First-principles data

crystal; space group; functional; remark; ΔE relative to Pmn21 [meV/atom]
beryllium cadmium oxide (BeCdO₂); P4̄m2; N12; -; 84.41
ordered Zr₀.₅Ti₀.₅Si; P2₁/m; DFT-LDA; doubtful: it includes the strain energy of another functional's geometry; 16.35